DFT results

Crystal  Space group  Method  Result
Mn6FePt  #123  r²SCAN  reflectivity at 450 nm 52 %; reflectivity at 550 nm 52 %; reflectivity at 633 nm 52 %; reflectivity at 650 nm 53 %
La2NiIr3As4  #115  r²SCAN  La 5d orbital occupancy per atom 2.3; barycentre of the filled part of the La 5d band referenced to the Fermi energy -2.90 eV; La 4f orbital occupancy per atom 0.2; barycentre of the filled part of the La 4f band referenced to the Fermi energy -1.87 eV; Ni 3d orbital occupancy per atom 8.8; barycentre of the filled part of the Ni 3d band referenced to the Fermi energy -2.17 eV
Y3ScC2S2  P3m1  r²SCAN  C11 219 GPa; C12 67.9 GPa; C13 53.9 GPa; C33 248 GPa; C44 76.5 GPa; C14 6.4 GPa
Mg4RhIn3  P4/mmm  r²SCAN  K0 57 GPa
Rb2Pa2PuSe6  #12  r2SCAN+rVV10  mean Rb Bader volume 29.6 Å3; mean Pa Bader volume 22.0 Å3; mean Pu Bader volume 22.8 Å3; mean Se Bader volume 38.9 Å3
Ba2V2F11  #145  r2SCAN+U  volume per atom 17.8 A^3/atom
C15 ZrCo2  -  r²SCAN  Zr 4d orbital occupancy per atom 3.2; barycentre of the filled part of the Zr 4d band referenced to the Fermi energy -2.64 eV; Co 3d orbital occupancy per atom 7.8; barycentre of the filled part of the Co 3d band referenced to the Fermi energy -2.52 eV
IrPTe  #198  r²SCAN  volume per atom 18.6 A^3/atom
Sr3Pt2Sn3  #12  r²SCAN  L* value 76; CIELAB a* (+ red, − green) -2; b* 8; CIE 1976 a,b chroma 8
Mg3ZrRh2  #38  r²SCAN  Zr 4d contribution to N(EF) in states per eV per Zr atom 0.71; Rh 4d contribution to N(EF) in states per eV per Rh atom 0.36
Sr2CuAgSb2  #187  r2SCAN+rVV10  ΔE(VB1–VB2) 0.00 eV
RbKHg2As2  #164  r2SCAN+rVV10  K0 32 GPa
Ti5In2Sn  #139  r²SCAN  N(EF) including spin-orbit coupling 0.61 per eV per atom
LaCu2AsN  #63  r²SCAN  C11 228 GPa; C12 74.5 GPa; C13 103 GPa; C22 182 GPa; C23 69.8 GPa; C33 194 GPa
K2CuH3  #64  r²SCAN  volume per atom 16.7 A^3/atom
WCoIr2  #63  r²SCAN  absolute local spin moment on Co including SOC 1.55 μ_B